HSE06 hybrid DFT gives NbMo in C2/m, No. 12 a theoretical VBM–CBM gap of 0.0 eV. BEEF-vdW gives Ni3Li in I4/mmm a theoretical VBM–CBM gap of 0.0 eV. MS2 predicts that VCo in P4/nmm, No. 129 has a theoretical VBM–CBM gap of 0.0 eV. r2SCAN meta-GGA predicts that Ga3Al4N3As4 in Imm2, No. 44 (+6.75% [010]/[001] shear strain) has a theoretical VBM–CBM gap of 0.0 eV. HSE06+D3(BJ) gives Ti2S2TeSe in Pmc2_1, No. 26 (lattice fixed to that of Sn2S2TeSe) a theoretical VBM–CBM gap of 0.6 eV. DFT (PBEsol) gives Zr2FeNi9 in P4/mmm, No. 123 a theoretical VBM–CBM gap of 0.0 eV. mTASK gives Nb2Ir3Co3 in P-6m2, No. 187 a theoretical VBM–CBM gap of 0.0 eV. DD-RSH-CAM gives LiCuAg2Cl4 in Fmm2, No. 42 a theoretical VBM–CBM gap of 4.6 eV.